According to rev-vdW-DF2//r2SCAN+rVV10, the reaction W(CO)6 → W(CO)5* + CO* (dissociative adsorption) on bare Nb(110) facet (1.23 nm² cell) (remark: r2SCAN+rVV10 missed its lab check on barriers; a higher saddle may lie on the way; a lower path may exist; the saddle covers only a later part of the step; the saddle may be that of another motion) has a transition-state energy relative to the adsorbed state of 0.90 eV and a transition state energy with respect to the isolated reactants of -5.78 eV. At the HISS level, a C vacancy near the interface of SiO2 on the polar faces of 4H-SiC (model 3) (3.2 Å into the 4H-SiC from interface 2, the C face, (000-1), of 4H-SiC against SiO2, at a site bonded to 4 Si) (remark: one site in one model; a nearby site is lower; a lower state of another sort isn't counted; includes a wider rearrangement of the stack; the carrier is trapped on other atoms nearby; involves a charge that breaks a bond of the interface's own; the same calculation in HSE06 missed its lab check) shows a defect effective U parameter centered on charge state 0 of 2.21 eV. According to r²SCAN, a complex of Ca replacing Y and an O vacancy in bixbyite yttrium oxide (charge +1, on the Y site with 6 O at 2.28 Å) (remark: such values missed their lab check, which had only other elements) has an Y 3d binding energy shift from the defect-free crystal in the initial-state approximation, for one atom 3.0 Å from the defect centre (lower value of 2 site types at this distance) of 0.30 eV, an initial-state ΔE_B(Y 3d) w.r.t. perfect crystal (one atom at r = 3.0 Å from defect center, higher-valued of 2 site types at this r) of 0.48 eV, an Y 3d E_B(defective) − E_B(pristine) in the initial-state picture for an atom 3.3 Å from the defect centre of 0.52 eV and an initial-state Y 3d BE shift vs. the perfect crystal (avg. of 2 atoms, 4.4 Å from defect center) of 0.04 eV. According to rev-vdW-DF2 on r2SCAN+rVV10 geometries, the reaction Si-O + H2S → Si-SH + H-O of one molecule with one Si-O bond in Si2N2O glass (mean over 3 typical bonds) (remark: barely checked against measurements; a learned potential made the glass; probably about 0.2 eV too low, to judge by coupled cluster on molecules; at some sites the attacked bond doesn't fully break; includes the molecule's move from another atom, where it may react more easily; at some sites a higher saddle may lie on the way) has a barrier to reaction from the molecule's energetically most favourable state beside the bond of 2.19 eV. According to HSE06-D3(BJ)//r2SCAN+rVV10, a neutral As atom on P's site in (111)A-oriented InP with a clean 2×2 surface (1.80 nm² cell) (remark: r2SCAN+rVV10 missed its lab check) has an energy change on moving the atom from the sixth atomic layer to a fourfold second-layer site, negative if favourable of -0.08 eV, a segregation energy L6 → L2 (3-fold), negative = favourable of -0.22 eV and an E_seg, 6th → 4th layer (negative if favorable) of -0.03 eV. At the optB88-vdW on rev-vdW-DF2 geometries level, an ordered monolayer of the phosphonic acid C18H39O3P (R-PO(OH)2 → RPO3H* + ½ H2, R = octadecyl) on bare (111)-oriented aluminum surface (4.15 molecules per nm², 2 per cell) (remark: not checked against measurements; a thicker slab binds a little more weakly) shows a reaction energy per molecule relative to the uncoated surface and gas-phase molecules (negative = favorable) of -4.68 eV. At the harmonic transition-state theory on rev-vdW-DF2 level, the reaction PtHF5* → PtF5* + H* on Pt(111) (remark: this method missed its lab check on barriers; the path may rise further; only an estimate, as no saddle converged; further bonds break past the saddle) shows a log₁₀ of the forward rate constant k_f (s⁻¹) at 200 °C of 1.7, a log₁₀ of the forward rate constant k_f (s⁻¹) at 300 °C of 3.5, a log₁₀ of the forward rate constant k_f (s⁻¹) at 400 °C of 4.8 and a log10 k_b (s⁻¹ per site, unit coverages) at 300 °C of 1.1. At the HISS level, a near-interfacial V_Si center in a Si2N2O-on-Si(001) stack (5.0 Å into the Si from interface 2, at a site bonded to 4 Si) (remark: one site in one model; shallow levels aren't counted; a nearby site is lower; a lower state of another sort isn't counted; its rebonding leaves an atom further out short of a bond) shows a charge state of lowest formation energy with E_F at the silicon valence band edge of 2 e and a charge state of lowest formation energy at the Si conduction band minimum of -1 e. At the RPBE at r2SCAN's lattice level, Ge on C's site next to interstitial C in C in Fd-3m (charge -1, Cs symmetry) (remark: the defect has a further local mode, which wasn't calculated) shows a carbon–carbon bond distance (shortest in the defect centre) of 1.329 Å. At the HISS level, C on O's site with added H near the interface of amorphous SiO2 on amorphous InGaZnO4 (model 2) (1.7 Å into the amorphous SiO2 from interface 1) (remark: one site in one model; includes a wider rearrangement of the stack; an unsure charge correction; the passivant doesn't stay bonded at the defect; not checked against measurements) shows a binding energy with respect to atomic H (positive = exothermic binding), q = +4 → +4 of 2.98 eV and a binding energy with respect to atomic H (positive = exothermic binding), q = +3 → +3 of 2.64 eV. At the r²SCAN level, hexagonal titanium diboride in P6/mmm, No. 191 (AlB2-type structure, in shear on (10-10) along [-12-10], other stresses relaxed) shows a minimum eigenvalue of the acoustic tensor at 28% shear strain of 29.8 GPa. At the r2SCAN+rVV10//rev-vdW-DF2 level, the reaction MoCl5* → MoCl4* + Cl* on Si-terminated tetragonal MoSi2(112) precovered with 5.6 I per nm² (1.24 nm² cell) (remark: the same calculation in rev-vdW-DF2 missed its lab check on clean surfaces' barriers; the surface itself rearranges; the layer rearranges into a higher form than its reference, and a lower one may exist; the search may have missed a lower arrangement of the layer; any barrier to entering the layer is left out) shows a transition-state level on the energy profile, with the gas-phase reactant as zero of -1.20 eV. According to r²SCAN, an Ir atom inserted into amorphous AlN (charge +3, Fermi level at mid-gap, mean over cells' lowest sites) (remark: not checked against measurements; a learned potential made the glass; charge or spin leaves the guest in some cells) has a solution energy relative to bulk Ir of 5.67 eV and an E_sol vs. isolated Ir atom of -1.43 eV. At the harmonic transition-state theory on optB88-vdW//rev-vdW-DF2 level, the reaction H2O* + O* → 2 OH* on Ir(100) (remark: the same calculation in rev-vdW-DF2 missed its lab check on barriers; a lower minimum lies just before the saddle) shows a lg(k_f/s⁻¹) at 200 °C, site-normalised, unit coverages of 13.0, a lg(k_f/s⁻¹) at 300 °C, site-normalised, unit coverages of 13.1 and a lg(k_f/s⁻¹) at 400 °C, site-normalised, unit coverages of 13.0. At the r2SCAN+rVV10 level, the band of the bend of OH bonded to Al and In (the lower in wavenumber of 2 such; one mode per cell) at the reacting site before the step O-H* + O-AlCl2* → (O)2AlCl* + HCl (earlier: AlCl3 monomer binds at O-H and loses Cl as HCl) on amorphous InGaZnO4 with 6.9 OH per nm² (1.2 nm² cell) (remark: such values missed their lab check in r2SCAN+rVV10; one small patch, and a learned potential made the glass; other bonds also changed, which the equation doesn't show) shows a harmonic frequency of 890 cm-1. At the transition-state theory on RPBE//r2SCAN+rVV10 level, the etch step (*C)2Si(OH)2 + H2O(g) → (*C)Si(OH)3 + *CH (H2O breaking the Si-C back bond; once the site has reacted with 1 H2O) on 4H-SiC(0001), with one H on each top Si atom (0.98 nm² cell) (remark: r2SCAN+rVV10 missed its lab check on barriers; on the hexagonally stacked one of this polytype's two terraces) shows a base-10 logarithm of the reaction rate in s⁻¹ per unoccupied site, starting from the gaseous reactant at 1 Torr and 25 °C of -37.8, a base-10 logarithm of the reaction rate in s⁻¹ per unoccupied site, starting from the gaseous reactant at 1 Torr and 250 °C of -21.0 and a base-10 logarithm of the reaction rate in s⁻¹ per unoccupied site, starting from the gaseous reactant at 1 Torr and 600 °C of -12.0. According to PBEsol ΔSCF on r2SCAN+rVV10 geometries, a C atom (in a molecule with no bond to the surface; bonded to N and 3 C; one of 2 alike) of intact adsorbed W(NtBu)2(NMe2)2 on hydroxylated α-Al2O3(0001) (15.3 bridging OH/nm²) (coverage 0.73 per nm²) (remark: not checked against measurements) has a core-level C 1s binding-energy shift (relative to C bonded to N and 3 C in gaseous W(NtBu)2(NMe2)2) of -0.68 eV. According to HSE06 + transition-state theory with r2SCAN prefactors, an O vacancy holding one H in amorphous In-Hf oxide (In:Hf = 5:1) (mean over sites) (remark: a learned potential made the glass; not checked against measurements; in r2SCAN it would probably ionise first at some sites) has a log10 k_hop(100 °C) in s⁻¹, minimum-E_a H migration between metal cations, defect charge +1 of -3.6, a log10 k_hop(250 °C) in s⁻¹, minimum-E_a H migration between metal cations, defect charge +1 of 1.0 and a log10 k_hop(400 °C) in s⁻¹, minimum-E_a H migration between metal cations, defect charge +1 of 3.6. According to HSE06-D3//r2SCAN+rVV10, SiF4 adsorbed on bare β-Si3N4(0001) (coverage 0.67 per nm², intact) (remark: not checked against measurements; partly dissociated, with a bond stretched by over 18%; the surface is metastable, as it has a lower form; at best metastable, as a reacted form is lower in r2SCAN+rVV10) has an adsorption energy, defined as E(adsorbate/surface) − E(surface) − E(free adsorbate) of -0.95 eV. At the r2SCAN+rVV10 level, the band of the antisymmetric Si-Cl stretch of Cl bonded to Si (mixed with the skeletal bend at Si bonded to three Cl and O; 3 modes per cell) at the reacting site after the step Hf-O-H* + SiCl4 → Hf-O-SiCl3* + HCl (earlier: HfCl4 binds at O-H and loses Cl as HCl, then H2O replaces the grafted group's Cl with OH, releasing HCl (three times)) on alpha-cristobalite SiO2 (101) surface carrying 4.9 × 10¹⁴ single silanols/cm² (1.6 nm² cell) (remark: such values missed their lab check in r2SCAN+rVV10; the product may have lower forms) shows an intensity-weighted centroid of the harmonic frequencies of 609 cm-1 and a harmonic wavenumber ν̃ of the deuterated analogue (D instead of H) of 568 cm-1. According to LAK + defect scattering theory, the rearranged defect that started as C on the Al site in cubic nickel monoaluminide in Pm-3m, No. 221 (remark: not checked against measurements; a host atom left its site as it relaxed) has a residual resistivity per atomic percent in the dilute limit of 11.7 μΩ cm per at.%. According to LDA on PBEsol geometries, randomly distributed Ru_Al substitutional defects in cubic ruthenium aluminide in Pm-3m, No. 221 (11.8 per 100 lattice sites, or 24% of the Al sites, begun with parallel moments) has a magnetic moment magnitude averaged over atoms of 0.05 μB and a largest local magnetic moment magnitude of 1.16 μB. According to r²SCAN, a complex of Mg replacing Zn and an O vacancy in B4 zinc oxide (net spin 1 μB at charge +1 and 0 μB at charge 0) (remark: one charge is never the lowest (negative U); the pair isn't bound at some charges) has a configuration coordinate displacement ΔQ for the +1/0 transition of 5.22 amu^½ Å and a ΔR_max between charge states +1 and 0 of 0.34 Å. At the r2SCAN ΔSCF on HSE06 geometries level, a Si atom (bonded to 1 H at 1.48 Å, 2 Si at 2.32 to 2.33 Å and 1 Ge at 2.38 Å; bonded to the added H; 1.6 Å into the Si0.75Ge0.25 from the Si0.75Ge0.25/SiO2 interface at the channel's upper face) at a Si vacancy with added 2 H (charge 0; 2.5 Å into the Si0.75Ge0.25 from the Si0.75Ge0.25/SiO2 interface at the channel's upper face) in a stack of HfO2/SiO2 on Si0.75Ge0.25(001) strained to Si (remark: atoms' shifts narrowly missed their lab check; one small model of the interface; the alloy is an ordered stand-in; the frozen core made Si's shifts 12% too large in test molecules) shows a Si 2p binding energy minus its average over interior sites of the Si0.75Ge0.25 without the defect of -0.15 eV. According to r2SCAN on HSE06 geometries, Ir replacing Hf in monoclinic hafnium oxide in P21/c, No. 14 (charge -2, spin 1/2, about C1 symmetry, nucleus: O with 1 Ir at 1.93 Å and 2 Hf at 2.01 to 2.12 Å, 1.93 Å from the atom with the most spin) (remark: this charge is never the stable one; in a test radical the isotropic part was over 25% off the all-electron value) has an isotropic ¹⁷O hyperfine constant A_iso of -11.0 MHz and an anisotropic ¹⁷O hyperfine coupling constant b (A∥ = a + 2b) of -16.5 MHz. At the r²SCAN level, Au diffusion by exchange with a vacancy in hexagonal niobium nitride in P-6m2, No. 187 (on N's site, paired with a vacancy of N) (remark: not checked against measurements; the host rearranges differently round the pair and the lone vacancy) shows an E_b(solute–vacancy), with E_b > 0 for attraction of 0.89 eV. At the HSE06 level, Ti on Mg's site in MgO in Fm-3m (net spin 0 μB at charge +2 and 1 μB at charge +1) (remark: such values missed their lab check) shows an emission FWHM at 0 K for hole capture in charge state +1 of 0.74 eV. At the r²SCAN level, an excess helium atom in a-Ta2N (mean over cells) (remark: not checked against measurements; a cell of the glass isn't fully settled; the settled glass's own saddles weren't calculated, which makes the barrier unsure; one hop may have a higher saddle; a learned potential made the glass) shows a zero-point correction to the activation energy of permeation (from He gas) of 0.09 eV. According to r2SCAN+rVV10 with HSE06 band edges + a hydrogenic model with r2SCAN's band mass, an Ag interstitial defect in tetragonal Al2SbAs in P-4m2, No. 115 (an ordered alloy) (remark: a lower state may be missing; spin-orbit coupling matters here, and is left out; less sure for a partly filled d or f shell) has a trap level E_t − E_v (+/0) of 1.31 eV and a trap depth E_c − E_t (+/0) of 0.02 eV. At the r2SCAN+rVV10 level, one N2 molecule in TiO2 glass (at one cell's bottleneck, in a ring of 5 Ti and 5 O atoms, centred 1.59 Å from the nearest atom of the undisturbed glass, closest contact N to O 2.25 Å, at the transition state) (remark: a learned potential made the glass; bonds of the glass change) shows an ω_harm of the guest (highest mode, fixed host) of 2330 cm-1, a 2nd highest harmonic frequency of the guest (host atoms fixed) of 370 cm-1, a 3rd highest harmonic vibrational wavenumber of the guest in the rigid glass of 350 cm-1, a 4th highest harmonic frequency of the guest (host atoms fixed) of 310 cm-1 and a 5th highest harmonic frequency of the guest (host atoms fixed) of 260 cm-1. According to RPBE//rev-vdW-DF2, the reaction 2 Cu(s) + H2O2(g) → Cu2O(s) + H2O(g) (remark: not checked against measurements) has an electronic energy change of the reaction, ΔE of -2.12 eV, a Δ_rG at 200 °C, p_i = 1 bar for every gas of -2.12 eV, a Δ_rG at 300 °C, p_i = 1 bar for every gas of -2.11 eV and a Δ_rG at 400 °C, p_i = 1 bar for every gas of -2.10 eV. At the r2SCAN+rVV10 level, the short-circuited TiN(111)/Pca2_1-Hf0.5Zr0.5O2(001)/TiN(111) heterostructure with each electrode terminated by its Ti plane (8 cation planes thick, ordered alloy, rock-salt TiN strained to fit the film, abrupt single-domain model, polarization counted from cubic fluorite, with 1/2 O added and 1/2 H added for each outermost cation at its top interface, polarized away from the top interface, at the interface that the polarization points away from) (remark: not checked against measurements; the film became distorted at an interface) shows an areal density of Hf(film)–Ti(electrode) contacts of 11.4 per nm², a minimum d(Hf–Ti) across the interface (film Hf, electrode Ti) of 3.07 Å, an average Hf–Ti contact length (Hf in the film, Ti in the electrode) of 3.47 Å, an areal density of Zr(film)–Ti(electrode) contacts of 11.4 per nm², a minimum d(Zr–Ti) across the interface (film Zr, electrode Ti) of 3.07 Å and an average Zr–Ti contact length (Zr in the film, Ti in the electrode) of 3.41 Å.